crystal & space group & case & theory & remark & result \\
\hline
Si dangling bond with N_3 back-bonding and an added S, near the SiO$_2$-on-Si$_3$N$_4$ interface & - & 6.8 Å deep in a-Si$_3$N$_4$, measured from interface 1 & HSE06 & one site in one model; one charge is only metastable; the glass itself may hold the carrier; a lower structure may be missing; the passivant doesn't stay bonded at the defect; the defect moves or rebonds away from this site; its rebonding leaves an atom further out short of a bond; this method missed its lab check & thermodynamic charge-state transition energy (+4/+3) measured from the valence band top of amorphous Si$_3$N$_4$ -0.35 eV \\
SiO2 & P3121 & cleavage on the (01-12) plane, α-quartz structure, cut between atomic planes 0.23 Å apart, with O outermost on one side and Si on the other & PBEsol on rescaled r2SCAN geometries & not checked against measurements; a lower magnetic state may have been missed; may depend on the slab's thickness; the slab may have begun to change phase, so it may depend on the thickness; the clean faces are a reconstruction, which may need heat to form; the indices depend on the axes' setting, which may be turned 180° about c from the usual one & relaxed W$_{sep}$ (1×1 cell, total for the two surfaces) 2.31 J m⁻² \\
Si2CN4 & Aea2 & Hf on Si's site & DD-RSH-CAM & this charge state isn't settled & nearest-neighbour Hf–N distance, charge state -3 1.98 Å; off-center displacement of Hf (charge state -3) 0.61 Å \\
V_O + N near the interface of a-HfO$_2$ on a-SiO$_2$ & - & 2.7 Å deep in a-HfO$_2$, measured from interface 1 & r2SCAN & one site in one model; includes a wider rearrangement of the stack; a lower structure may be missing; not checked against measurements & N binding energy with E$_F$ at midgap of a-HfO$_2$ (free-atom reference, positive = bound) 4.64 eV \\
wurtzite beryllium oxide & P6$_3$mc, hexagonal & F$_{O}$–Vac$_{O}$ pair, charge-state-specific ground-state geometry & r2SCAN & not checked against measurements & min eig(P$_{ij}$), elastic dipole tensor, q = -1, E$_F$ − E$_{VBM}$ = 0 (positive for expansion) 0.8 eV; second-largest principal value of the elastic dipole tensor P$_{ij}$ at q = -1 with the Fermi level at the valence band edge (positive sign for expansion) 0.9 eV; highest elastic dipole principal value for the defect with charge -1, Fermi level at the top of the valence band (expansion positive) 16.8 eV \\
amorphous oxide with a metal composition of In:Ga:Zn = 2:1:3 & - & O atom (bonded to 2 In, 1 Ga and 1 Zn at 1.83 to 2.35 Å), quenched structure 7, no defects & LAK on r2SCAN geometries & such values missed their lab check; a learned potential made the glass & ¹⁷O C_Q -2.72 MHz \\
gas-phase ligand exchange via proton transfer HfI₄ + (CH₃)₂NNH₂ → Hf(CH₃N(CH₃)NH)I3 + HI & - & - & ωB97X-D3(BJ) & - & relative entropy ΔS of the singlet TS in step 1 of 2 at 298 K and 1 bar (separated reactants as zero) -181.3 J/(mol K); zero-point correction to the barrier measured from the separated reactants for step 1 of 2 on the singlet pathway 2.4 kJ/mol \\
transition state for the insertion reaction SiH(CH$_3$)$_3$ + SiCl$_2$ → CH$_3$SiH(CH$_3$)SiCl$_2$CH$_3$ in the gas phase & - & singlet-state reaction & ωB97X-D3(BJ) & - & absolute value of the imaginary frequency 380 cm^-1; Hirshfeld charge of the first reactant fragment 0.12 e \\
HfZrO$_4$ (HZO) & Pc, monoclinic & F$_{O}$–Y$_{Hf}$ pair, polar orthorhombic phase, Hf and Zr in alternate (001) planes, charge +1, spin 1/2, on the O site with 2 Hf and 1 Zr at a mean 2.11 Å, about C1 symmetry, nucleus: O with 2 Zr at 2.12 to 2.17 Å, 1 O at 2.35 Å and 1 Y at 2.35 Å, with the most spin & HSE06 & a lower, rearranged state exists & smallest-magnitude principal value of the ¹⁷O hyperfine tensor 44.9 MHz; ¹⁷O HFC principal value A$_{ii}$ (second largest in magnitude) 46.3 MHz; oxygen-17 hyperfine interaction tensor eigenvalue farthest from zero -248 MHz; core spin-polarisation contribution to A$_{iso}$(¹⁷O) 84.1 MHz \\
V-substituted 3C-SiC (F-43m) at a doping level of 1.5×10²¹ atoms/cm³ (3.12% of C lattice positions) & - & neutral dopants in a periodic supercell, lattice constants fixed at the undoped r2SCAN values, 3m site symmetry, without SOC & r2SCAN & not checked against measurements; its carriers are neither clearly free nor bound; the valence band edge is ill-defined & calculated ⟨E$_{IB}$⟩ − E$_V$ of the lowest majority-spin gap impurity band 0.36 eV; calculated bottom of the lowest-lying majority-spin impurity band within the bandgap, relative to the VBM 0.18 eV; calculated top of the lowest majority-spin impurity band in the gap above the valence band edge 0.51 eV; electron occupancy of the lowest spin-up (majority) impurity band in the gap 100 %; share on V of the lowest majority-spin impurity band in the gap 46 %; V-neighbor share of the lowest majority-spin in-gap impurity band 18 % \\
amorphous HfO$_2$ with 6.7 × 10¹⁴ OH groups/cm² & - & reaction O-TiCl3* + H2O → O-TiCl2(OH)* + HCl (co-reactant's ligand exchange; following O-H* + TiCl4 → O-TiCl3* + HCl; the grafted Ti is bonded to one O and one OH of the surface), computational cell spanning 1.19 nm^2 & r2SCAN+rVV10 & one patch of a glass that a learned potential made & energy of the slab's highest occupied state with respect to vacuum prior to reaction -6.92 eV; E$_{LUMO}$ of the slab vs. vacuum (before the step) -4.19 eV; vacuum-referenced highest occupied level of the reacted slab once any volatile product has desorbed -6.75 eV; lowest unoccupied energy level of the product slab with respect to vacuum, without any gaseous by-product -3.99 eV \\
bare, unpassivated (100) TiN & - & I atom (bonded to Ti of the surface) of the adsorbed product of the step SiH2I2 → SiH2I* + I*, adsorption density 0.86 nm⁻² & PBEsol ΔSCF on r2SCAN+rVV10 geometries & not checked against measurements; the program warned about the relaxation's electronic state; the product may have lower forms & ΔBE(I 3d5/2) vs. I bonded to Si in SiH$_2$I$_2$(g) (adsorbate-free surface work function Φ added) -4.75 eV \\
amorphous indium gallium oxide with an atomic In:Ga ratio of 1:2 & - & In atom (bonded to 4 O; to 5 O without the defect; 2.73 Å from the defect) at an O vacancy holding two H (charge +2; as one H on metal and a hydroxyl; the missing O was bonded to 2 In and 1 Ga; nearest metals Ga at 1.9 Å, In at 2.7 Å, Ga at 3.0 Å, Ga at 3.2 Å and In at 3.4 Å) & LAK on r2SCAN geometries & such values missed their lab check, which had only other elements; a learned potential made the glass & nuclear quadrupole interaction constant C_Q(¹¹⁵In) 281 MHz \\
amorphous oxide with a metal composition of In:Ga:Zn = 1:4:1 & - & Ga atom (bonded to 5 O; 2.45 Å from the defect) at an O vacancy holding two H (charge +2; as one H on metal and a hydroxyl; the missing O was bonded to 1 In, 1 Ga and 2 Zn; nearest metals Zn at 1.9 Å, Zn at 2.0 Å, Ga at 2.2 Å, In at 2.4 Å and Ga at 3.5 Å) & HSE06 on r2SCAN geometries & such values missed their lab check; a learned potential made the glass; the structure isn't a minimum in HSE06 & ⁷¹Ga quadrupolar coupling constant C_Q 20.4 MHz \\
AlAs (aluminum arsenide) & - & Vac$_{As}$–H$_{i}$ pair, charge -1, Cs symmetry, local vibrational mode: the highest of 5, mainly a stretch of Al-H & HSE06 at r2SCAN's lattice & rough, as the stretch pulls hard on its neighbours & harmonic frequency calculated in the 64-atom host supercell with one k-point 1711 cm^-1 \\
gaseous Ga(NEt2)3 & - & name: tris(diethylamido)gallium & G0W0@ωB97X-D3(BJ)//ωB97X-D3(BJ) & not checked against measurements & binding energy of occupied level 2 counted down from the HOMO, degenerate levels counted once 7.9 eV; binding energy of occupied level 3 counted down from the HOMO, degenerate levels counted once 8.4 eV; binding energy of occupied level 4 counted down from the HOMO, degenerate levels counted once 10.7 eV; binding energy of occupied level 5 counted down from the HOMO, degenerate levels counted once 11.9 eV; binding energy of occupied level 6 counted down from the HOMO, degenerate levels counted once 12.4 eV; binding energy of occupied level 7 counted down from the HOMO, degenerate levels counted once 12.7 eV \\
bare InAs film surface, (110) orientation & - & reaction MeOH → OMe* + H* (dissociative adsorption), 1.57 nm² simulation cell & transition-state theory on r2SCAN+rVV10 & this method missed its lab check on barriers & lg(r/s⁻¹) per free surface site, gas → TS, 1 Torr, 200 °C -3.8; lg(r/s⁻¹) per free surface site, gas → TS, 1 Torr, 300 °C -2.8; lg(r/s⁻¹) per free surface site, gas → TS, 1 Torr, 400 °C -2.0; log10 of the rate coefficient in s⁻¹ for crossing the barrier out of the adsorbed state at 100 °C -6.2; log10 of the rate coefficient in s⁻¹ for crossing the barrier out of the adsorbed state at 200 °C -2.3; log10 of the rate coefficient in s⁻¹ for crossing the barrier out of the adsorbed state at 300 °C 0.3 \\
amorphous indium zinc oxide with an atomic In:Zn ratio of 5:1 & - & H atom (of a hydroxyl; nearest O at 1.005 and 1.56 Å; its O has Zn at 1.91 Å (which has 5 O), In at 2.10 Å (5 O)) at interstitial H (charge -1; as a hydroxyl; nearest metals Zn at 2.3 Å, Zn at 2.6 Å, In at 2.7 Å, In at 2.7 Å and In at 3.0 Å) & HSE06 on r2SCAN geometries & such values missed their lab check, which had only other elements; a learned potential made the glass; it may ionize in a larger cell; metals trap two of the electrons, and in HSE06 such forms are almost never as stable as charge +1; includes a lasting rearrangement of the glass & nuclear quadrupole coupling constant C_Q of ²H 0.174 MHz; quadrupolar asymmetry parameter η$_Q$ 0.12 \\
amorphous LaAlO3 & - & reaction Al-O + H2O → Al-OH + H-O of one molecule with one Al-O bond, at one 1.76 Å bond picked for a low transition state and for a low product, with the attacked Al bonded to 4 O, and the leaving O to 2 Al and 1 La at angles of 95° and 121° to the bond, with the molecule beside it, before it reacts & r2SCAN+rVV10 & a learned potential made the glass; other bonds change too & d(Al–O) between the attacked and leaving atoms 1.78 Å; Al–O_mol distance at the attacked Al 2.71 Å; distance between the O of the molecule and the transferred H 1.02 Å; distance between the leaving O and the transferred H 1.52 Å \\
IrO$_2$ (iridium oxide) & P4$_2$/mnm, tetragonal & Au impurity, element-rich limits at μ$_i$ = μ$_i$(pure element) or where a vacancy formation energy reaches zero, other compounds neglected & PBEsol on r2SCAN geometries & not checked against measurements; this route is in doubt & activation energy for interstitial diffusion at equilibrium under Ir-rich conditions, referenced to the most stable site 3.87 eV; activation energy for interstitial diffusion at equilibrium under O-rich conditions, referenced to the most stable site 6.53 eV \\
amorphous oxide with a metal composition of In:Ga:Zn = 1:3:6 & - & In atom (with a share of the trapped electrons; neighbours O at 2.21, 2.24, 2.36 and 2.37 Å; nearest metal In at 3.07 Å; 2.1 Å from the defect) at an O vacancy holding one H (charge -1; as H on metal; the missing O was bonded to 3 In and 1 Zn; nearest metals In at 2.1 Å, Zn at 2.3 Å, In at 2.4 Å, In at 2.4 Å and In at 3.1 Å) & r2SCAN & such values missed their lab check, which had only other elements; a learned potential made the glass; it may ionize in a larger cell; metals trap two of the electrons, and in HSE06 such forms are almost never as stable as charge +1 & nuclear quadrupole interaction constant C_Q(¹¹⁵In) -193 MHz; quadrupolar asymmetry parameter η$_Q$ 0.53 \\
Mg adatom on Zr(0001) & - & - & transition-state theory on RPBE with PBEsol's prefactor & the same calculation in r2SCAN+rVV10 missed its lab check on barriers; the program warned about an electronic state; the slab's magnetism may be an artefact; only a scale, as the barrier is under 3 kT & surface-diffusion hop rate per path, lowest-barrier direction, 25 °C 1.5e+11 s⁻¹; surface-diffusion hop rate per path, lowest-barrier direction, 100 °C 2.7e+11 s⁻¹; surface-diffusion hop rate per path, lowest-barrier direction, 250 °C 5.2e+11 s⁻¹; surface-diffusion hop rate per path, lowest-barrier direction, 400 °C 7.6e+11 s⁻¹ \\
4H-silicon carbide & - & O$_{C}$–O$_{C}$ pair, 4H polytype, charge -1, C1 symmetry, atom: the defect's O with the shorter distance to its nearest Si, with 3 Si as neighbours & r2SCAN & - & on-site force constant along the stiffest axis (all other atoms fixed) 33.1 eV/Å²; on-site IFC (intermediate axis, other atoms fixed) 15.6 eV/Å²; self-force constant along the softest principal axis with the rest of the lattice frozen 6.51 eV/Å² \\
reaction W(CH$_3$)$_6$* → W(CH$_3$)$_5$* + CH$_3$* on Si-terminated tetragonal WSi$_2$(112) precovered with 4.8 I per nm² & - & periodic surface cell of 1.24 square nanometres & RPBE//rev-vdW-DF2 & the barrier may be too high, as the path starts above the reactants' lowest state; the surface itself rearranges; the layer rearranges into a higher form than its reference, and a lower one may exist; the path may rise further; only an estimate, as no saddle converged; the reactant is unbound in this method, so this means little & E$_{TS}$ − E$_{IS}$, with the adsorbed reactant as initial state 2.02 eV \\